Cu substituting for Nb in Nb3S4 in P63/m (1 in 12) was studied in AM05, where its near-Fermi-level density of states (DOS, window half-width ≈ 0.4 eV) equals 0.407 states/eV per atom.
Sc3NiIn2 in P4/mmm was studied in GGA-PBEsol, where its near-Fermi-level density of states (DOS, window half-width ≈ 0.4 eV) equals 0.726 states/eV per atom and its near-E_F spin polarization equals 4.50 %.
Cl substituting for B in CrB-type NbB in Cmcm (1 in 14) was studied in DFT-LDA, where its near-Fermi-level density of states (DOS, window half-width ≈ 0.4 eV) equals 0.366 states/eV per atom.
HfTiCr6C4N4 in P-1 was studied in HSE, where its near-Fermi-level density of states (DOS, window half-width ≈ 0.4 eV) equals 0.216 states/eV per atom and its mixing enthalpy with respect to C2/m HfCr3C2N2 and C2/m TiCr3C2N2 equals 9.450 meV per atom.